DFT results

monoclinic Ti2NbMoSe8 (Cm) was studied in DFT (r2SCAN), where its net magnetization equals 0.1 μB/atom. When CuInTe2 (I-42d) is measured, the band gap is 0.95 eV (chalcopyrite, 298 K). CuInTe2 (I-42d) was studied in B1WC, where its theoretical min. direct gap equals 0.894 eV. TaAg8 (I4/mmm) (+1.6% biaxial strain in the (001) plane) was studied in GFN1-xTB (tight binding), where its energy difference ΔE with respect to the unstrained lattice equals 1.444 meV atom⁻¹ and its mean biaxial stress (tension positive) equals 0.764 GPa. tetragonal Ru2NiAgAl2 (P4mm) (under 5 GPa pressure) was studied in SCAN, where its electronic density of states near the Fermi level (within about 0.4 eV) equals 0.762 states/eV per atom. tetragonal NbMoCr2N2 (P4mm) was studied in DFT (r2SCAN), where its formation energy from the elements equals -0.5 eV/atom. tetragonal CaCoGe (P4/nmm) was studied in HSE12s, where its average volume per atom equals 19 Å³ per atom. Within hybrid DFT (HSE06), tetragonal Ru12AlSi3 (P4/mmm) is found to have a theoretical band gap of 0.0 eV. Within TASK, monoclinic HfWSe4 (P2/m) (biaxially strained by +1.5% in the (001) plane) is found to have an electronic density of states near the Fermi level (within about 0.2 eV) of 0.541 states/eV per atom. Within hybrid DFT (HSE06), cubic HfFe2Al (Fm-3m) (uniaxial strain ε = +1% along [110]) is found to have a net magnetization of 0.2 μB/atom. Mg4SSe3 (Amm2) (+1.2% biaxial strain in the (001) plane) was studied in DFT (PBEsol), where its hole effective mass (harmonic mean over directions) equals 0.594 mₑ, its energy difference ΔE with respect to the unstrained lattice equals 0.889 meV atom⁻¹ and its mean biaxial stress (tension positive) equals 0.472 GPa. Within DFT (r2SCAN), tetragonal Fe3AlSiGe (P4/nmm) is found to have a theoretical band gap of 0.0 eV. orthorhombic FeAg2 (Pnma) was studied in DFT (PBEsol), where its net magnetization equals 0.9 μB/atom.